DFT results

- cubic K2O [Fd-3m]: HSE06 hybrid DFT theoretical smallest direct band-gap energy Eg,dir 1.13 eV, density ρ 0.81 g/cc, formation energy ΔEcp relative to the most competing phases 229 meV per atom [measured: K2O (CaF2 type, Fm-3m): density 2.32 g/cm³]
- monoclinic CoPt3O4 [C2/c]: r2SCAN+U theoretical energy gap 0.00 eV